Computed values

Within B2GP-PLYP-D3(BJ)//ωB97X-D3(BJ), gaseous SiCl(OMe)3 (name: chlorotrimethoxysilane) (remark: not checked against measurements; the ion is at best metastable) is found to have an adiabatic electron affinity of -0.83 eV and an anion vertical detachment energy of 1.96 eV.

gaseous 4-NCC6H4NH2 (name: 4-aminobenzonitrile) was studied in r2SCAN-D4//ωB97X-D3(BJ) (remark: this method's mean absolute error is over its lab check's limit; more diffuse functions might bind the anion more; the ion is at best metastable; a dipole-bound anion wouldn't show in this basis), where its adiabatic electron affinity equals -0.10 eV.

gaseous MoCl(NH2) (name: amidochloromolybdenum) was studied in CCSD(T)//ωB97X-D3(BJ) (remark: not checked against measurements; a ground state's spin is unsure), where its adiabatic electron affinity equals 1.20 eV and its anion vertical detachment energy equals 1.63 eV.

Within ωB97M-V//ωB97X-D3(BJ), gaseous ZrCl3(NHMe2) (name: trichloro(dimethylamine)zirconium) (remark: not checked against measurements; a ground state's spin is unsure; spin-contaminated) is found to have an adiabatic electron affinity of 0.79 eV.